4H-SiC, complex of a Cl atom occupying a C lattice site and an interstitial O atom, 4H polytype, charge +1, Cs symmetry by DFT (r2SCAN) (remark: the structure may be metastable in r2SCAN; may depend on the cell's size and k-points) => average distance between the defect O atom and 2 neighboring Si atoms 1.643 Å, total spin moment m_spin 0 μB